Computed values

According to r2SCAN+rVV10, Re_3 adsorbed on pristine rutile TiO2(110) (unreacted with the surface) (remark: this method missed its lab check; depends on the slab's thickness; the flat form isn't level) has a flat-lying to heaped or upright conversion energy of -0.43 eV. At the DFT-PBEsol level, the Ge–vacancy pair (Ge_Ni–Vac_Ni) in Ni (in the lowest form on its migration path) (remark: the same calculation in RPBE missed its lab check) shows a trace of the relaxation volume tensor of -1.6 Å³. According to DFT-r2SCAN, a Ga atom (bonded to 4 O at 1.81 to 1.85 Å) in amorphous In-Ga-Zn oxide (In:Ga:Zn = 1:4:1) (defect-free, quenched sample 6) (remark: such values missed their lab check; a learned potential made the glass) has a quadrupole interaction constant C_Q of the ⁷¹Ga nucleus of 20.5 MHz and a η_Q of 0.48. At the BEEF-vdW on rev-vdW-DF2 geometries level, an ordered monolayer of the thiol C11H24OS (R-SH → RS* + ½ H2, R = 11-hydroxyundecyl) on adsorbate-free Ta(110) surface (3.72 molecules per nm², 2 per cell) (remark: not checked against measurements) shows a reaction energy per molecule relative to the uncoated surface and gas-phase molecules (negative = favorable) of -3.23 eV and a work function of the bare surface of 5.01 eV. At the RPBE//rev-vdW-DF2 level, the reaction Al(CH3)2Cl* → Al(CH3)Cl* + CH3* on Al-terminated RuAl(100) precovered with 2.5 Me-amd per nm² (1.61 nm² cell, Me-amd: N,N'-dimethylacetamidinate) (remark: the layer rearranges into a higher form than its reference, and a lower one may exist; the reactant is unbound in this method, so this means little) shows an activation barrier relative to the adsorbed reactant of 0.77 eV. According to rev-vdW-DF2//r2SCAN+rVV10, the ligand transfer F* + SiCl3(CH3) → Cl* + SiFCl2(CH3), which hands Cl to a top Si atom (originally bonded to 3 N and 1 F) on (0001) surface of β-Si3N4 covered with 6.0 F/nm² and 6.0 NH/nm² (1.50 nm² cell) (remark: not checked against measurements) has an adsorption energy E_ads prior to reaction, with negative values for exothermic adsorption of -0.35 eV, an E_rxn, isolated reactants to isolated products of 0.12 eV, an energy of the adsorbed products relative to the separated reactants, before desorption of -0.25 eV and an energy change on desorption of the gaseous product of 0.37 eV. At the PBEsol ΔSCF on r2SCAN+rVV10 geometries level, a C atom (bonded to 3 H and N; C-N 1.43 Å) of intact adsorbed Ta(NMe2)5 on clean m-HfO2(-111) (coverage 0.76 per nm²) (remark: not checked against measurements; partly dissociated, with a bond stretched by over 18%) shows a core-level C 1s binding-energy shift relative to C bonded to 3 H and N in gaseous Ta(NMe2)5 of 0.15 eV. At the rev-vdW-DF2 level, H adatom on Co/Si-terminated CoSi(100) with 3.4 CH2CHCH2 per nm² preadsorbed (1.17 nm² cell) shows a net Bader charge of the adsorbate of -0.25 e, a change in surface work function after adsorption of -0.02 eV and a highest harmonic wavenumber of the adsorbate of 1350 cm-1. According to DFT-HSE06, Si on B's site next to interstitial H in h-BN (P63/mmc) (at the measured lattice, charge +1, spin 1/2, about Cs symmetry, nucleus: N with 3 B at 1.45 to 1.46 Å, 2.84 Å from the atom with the most spin) (remark: this charge is never the stable one) has a p-projected spin magnetization within the atom's PAW sphere of 0.062 electrons. According to DFT-r2SCAN, a Zn atom (bonded to 4 O; 3.86 Å from the defect) at interstitial H (charge -1; as H on metal; nearest metals Zn at 1.6 Å, In at 2.2 Å, Zn at 2.4 Å, Zn at 3.1 Å and In at 3.3 Å) in In-Zn-O in the amorphous phase (In:Zn at. ratio 1:2) (remark: such values missed their lab check; a learned potential made the glass; usually not the lowest form at this charge) has a C_Q(⁶⁷Zn) of -28.9 MHz and a η_Q of 0.52. At the G0W0@ωB97X-D3(BJ)//ωB97X-D3(BJ) level, gaseous Co(PF3)2 (name: bis(trifluorophosphine)cobalt) (remark: not checked against measurements) shows a vertical ionization energy from occupied level 1 (counted from the HOMO, degenerate levels as one) of 7.1 eV, a vertical ionization energy from occupied level 2 (counted from the HOMO, degenerate levels as one) of 7.6 eV, a vertical ionization energy from occupied level 3 (counted from the HOMO, degenerate levels as one) of 8.0 eV, a vertical ionization energy from occupied level 4 (counted from the HOMO, degenerate levels as one) of 8.0 eV, a vertical ionization energy from occupied level 5 (counted from the HOMO, degenerate levels as one) of 8.1 eV and a vertical ionization energy from occupied level 6 (counted from the HOMO, degenerate levels as one) of 8.4 eV. At the DD-PBE0 on HSE06 geometries level, Pb substituting for Ga (Pb_Ga) in monoclinic Ga2O3 (charge 0, spin 1/2, on the Ga site with 6 O at a mean 2.00 Å, about Cs symmetry, nucleus: O with 2 Ga at 1.83 to 1.93 Å and 1 Pb at 2.20 Å, 2.2 Å from the atom with the most spin, mean of 2 alike) (remark: this charge is never the stable one) shows a ¹⁷O A_iso of -87.7 MHz, a ¹⁷O anisotropic hfi parameter (A∥ − a)/2 of -24.3 MHz, a nuclear quadrupole coupling constant of ¹⁷O of 4.57 MHz and a local spin population from Voronoi analysis of 0.144 electrons.